Computed values

At the HISS level, a Si dangling bond (backed by two Si and one O) with added OH near the interface of La-doped HfO2/SiO2 on Si(001) (in the silicon layer, 0.4 Å away from interface 4 with SiO2, bottom (001) face) (remark: one site in one model; shallow levels aren't counted; a lower structure may be missing) shows a single stable charge state over the full range of EF in the Si gap of 0.00 e.